When Y3VO6 (space group R-3, No. 148) is calculated with r2SCAN, the calculated width of the largest electronic gap close to EF is 2.330 eV. When the (010) WAs2 surface (space group Cmc21, No. 36) (11.7 Å film) is calculated with LDA, the work function Φ is 4.97 eV. We ran LDA on Cs2KRbCa4Bi4 (space group I4mm, No. 107) and found that its formation energy from the elements is -0.79 eV/atom. When the (110) V2CrMn surface (space group Fm-3m, No. 225) (8.1 Å film) is calculated with LDA, the work function Φ is 4.99 eV. When the (010) Li2PtO3 surface (space group C2/m, No. 12) (4.5 Å film) is calculated with PBEsol, the work function Φ is 4.93 eV. We ran PET-OMat-S (machine-learned potential) on TiCu2Ag6 (space group Immm, No. 71) and found that its atomic volume is 16.5 A^3/atom. We ran r2SCAN on Kr_i⁰ in RbMgIrCl6 (space group P312, No. 149) (27-atom cell) and found that its greatest distance moved by any host atom is 0.249 Å. When the (010) surface of MgPtPd4 (space group Cmmm) (17.4 Å film) is calculated with SOGGA, the work function Φ is 4.97 eV.